First-principles data

Within HSE06 on r2SCAN geometries, an In atom (neighbours O at 2.09, 2.09, 2.12, 2.13 and 2.30 Å; nearest metal Zn at 3.06 Å; 4.6 Å from the defect) at an O vacancy (charge +1; the missing O was bonded to 2 In, 1 Ga and 1 Zn; nearest metals Zn at 1.7 Å, Ga at 1.9 Å, In at 2.3 Å, In at 2.7 Å and Zn at 3.8 Å) in amorphous InGaZnO₄ with a low mass density of 5.53 g cm⁻³ (remark: a learned potential made the glass; this form is never the stable one in HSE06) is found to have an atomic s spin population ρs in the PAW sphere of 0.002 electrons, an atomic p spin population (PAW sphere) of 0.000 electrons and a net spin of d character in the atom's projector augmented-wave sphere of 0.000 electrons.